Simulation summary

[DFT (r2SCAN)] BaRh2SnGe (P4/nmm): mass density = 8.30 g/cm3, decomposition energy (negative if stable) = 81 meV per atom, cohesive energy E_c = 4.67 eV per atom, total density of states (TDOS) at E_F = 0.68 per eV per atom
[DFT (r2SCAN)] CeRhBi (No. 62): mass density = 10.46 g/cm3, decomposition energy (negative if stable) = 23 meV per atom, cohesive energy E_c = 4.73 eV per atom, total density of states (TDOS) at E_F = 1.00 per eV per atom
[DFT-PBE] LaIr (No. 225): mass density = 10.59 g/cm3, decomposition energy (negative if stable) = 236 meV per atom, cohesive energy E_c = 6.23 eV per atom, total density of states (TDOS) at E_F = 0.12 per eV per atom
[r2SCAN+rVV10] RbZn3Sb3 (No. 223): mass density = 5.21 g/cm3, decomposition energy (negative if stable) = 63 meV per atom, cohesive energy E_c = 2.23 eV per atom, total density of states (TDOS) at E_F = 0.47 per eV per atom
[DFT (r2SCAN)] Fe2V4O13 (P4/m): mass density = 2.15 g/cm3, cohesive energy E_c = 5.66 eV per atom; vs measured: Fe2V4O13 (phase not stated): density = 3.12 g/cm³ (crystalline phase)
[DFT (r2SCAN)] Na6CoO4 (P63mc): mass density = 3.04 g/cm3, decomposition energy (negative if stable) = 27 meV per atom, cohesive energy E_c = 3.40 eV per atom
[DFT (r2SCAN)] Er2NiSb2 (R3m): mass density = 8.79 g/cm3, decomposition energy (negative if stable) = 30 meV per atom, total density of states (TDOS) at E_F = 0.13 per eV per atom
[r2SCAN+U+rVV10] LiCrPO4 (No. 11): mass density = 3.54 g/cm3, decomposition energy (negative if stable) = 48 meV per atom
[DFT (r2SCAN)] LuAcWO6 (No. 182): mass density = 8.27 g/cm3, cohesive energy E_c = 6.87 eV per atom
[DFT-PBE] Rb2PdBr4 (No. 123): mass density = 3.56 g/cm3, decomposition energy (negative if stable) = -45 meV per atom, cohesive energy E_c = 2.75 eV per atom
[r2SCAN+rVV10] KTlPb2S3 (No. 12): mass density = 6.21 g/cm3, cohesive energy E_c = 3.43 eV per atom
[r2SCAN+U+rVV10] CaMn2Br6 (No. 58): mass density = 4.13 g/cm3, decomposition energy (negative if stable) = 39 meV per atom